{"compound": "HgZn3Te4", "space_group": "P3m1", "method": "PBEsol+U", "electron effective mass m* [m₀]": 0.07}
{"compound": "tetragonal LuAs2O4Cl", "space_group": "P4/mmm", "method": "r2SCAN+D3(BJ)-ATM", "electron effective mass m* [m₀]": 0.27}
{"compound": "rhombohedral Ga2SrB2O7", "space_group": "R32", "method": "WC", "electron effective mass m* [m₀]": 0.57}
{"compound": "tetragonal K4SSe", "space_group": "P4/mmm", "method": "r²SCAN", "electron effective mass m* [m₀]": 0.36}
{"compound": "hexagonal KBrF2", "space_group": "P6_3/mmc", "method": "r²SCAN", "electron effective mass m* [m₀]": 1.09}
{"compound": "trigonal Al3Sc2GaN6", "space_group": "P3m1", "method": "TASK", "electron effective mass m* [m₀]": 0.54}
{"compound": "trigonal Zn4Mg2Se5Te", "space_group": "P3m1", "method": "MGGAC", "electron effective mass m* [m₀]": 0.21}
{"compound": "triclinic AlPTeSe3", "space_group": "P1", "method": "r2SCAN+D3(BJ)", "electron effective mass m* [m₀]": 0.56}
{"compound": "tetragonal Al3GaIn4As8", "space_group": "I-4m2", "method": "r²SCAN", "electron effective mass m* [m₀]": 0.07}
{"compound": "orthorhombic Ca4SiGeO8", "space_group": "F222", "method": "HISS", "electron effective mass m* [m₀]": 0.46}
{"compound": "Bi2PbSnO6", "space_group": "R-3", "method": "r²SCAN", "electron effective mass m* [m₀]": 0.66}
{"compound": "triclinic AuLiSrGeS2Se2", "space_group": "P1", "method": "HSE", "electron effective mass m* [m₀]": 0.41}
{"compound": "trigonal NaRbTeBr6", "space_group": "P312", "method": "GGA-PBEsol", "electron effective mass m* [m₀]": 1.42}
{"compound": "tetragonal AuPO4", "space_group": "I-4", "method": "GGA-PBEsol", "electron effective mass m* [m₀]": 3.92}
{"compound": "monoclinic SnCaBa2Se3S", "space_group": "Pm", "method": "GGA-PBEsol", "remark": "doubtful", "electron effective mass m* [m₀]": 0.43}
{"compound": "monoclinic Cd4MgSe3S2", "space_group": "C2", "method": "GGA-PBEsol", "electron effective mass m* [m₀]": 0.11}
{"compound": "tetragonal YSbO2F2", "space_group": "P-4m2", "method": "GGA-PBEsol", "electron effective mass m* [m₀]": 0.45}
{"compound": "AuGaS2", "space_group": "P42/m", "method": "GGA-PBEsol", "electron effective mass m* [m₀]": 0.99}
{"compound": "Li2Ba2PAs", "space_group": "P-6m2", "method": "HLE16", "electron effective mass m* [m₀]": 0.54}
{"compound": "trigonal MgPb2S2Se", "space_group": "P-3m1", "method": "LDA (VWN)", "remark": "doubtful: the gap is so narrow that the bands may be inverted", "electron effective mass m* [m₀]": 0.25}
{"compound": "monoclinic MgCu2SiS3Te", "space_group": "Cm", "method": "r²SCAN", "electron effective mass m* [m₀]": 0.31}
{"compound": "monoclinic InTl2K3I6", "space_group": "Cm", "method": "WC", "electron effective mass m* [m₀]": 0.35}
{"compound": "orthorhombic GaZnScO4", "space_group": "Imma", "method": "GGA-PBEsol", "electron effective mass m* [m₀]": 0.29}
{"compound": "monoclinic Hf3Ba2S8", "space_group": "C2/m", "method": "LDA", "remark": "doubtful", "electron effective mass m* [m₀]": 0.64}